First-principles data

bare (100) face of TiN, surface Ti atom (bonded to 5 N, and to Cl of the adsorbate; 0.1 Å above the adsorbate-free surface's top heavy atom; one of 2 alike) beside the adsorbed product of the step TiCl3* → TiCl2* + Cl* (earlier: TiCl4 dissociates at its bond to Cl), coverage = 0.86/nm2 by RPBE ΔSCF on r2SCAN+rVV10 geometries (remark: its lab check passed, but had no case like this; the product may have lower forms) -> core-level Ti 2p3/2 binding-energy shift (relative to the substrate's own line) 0.50 eV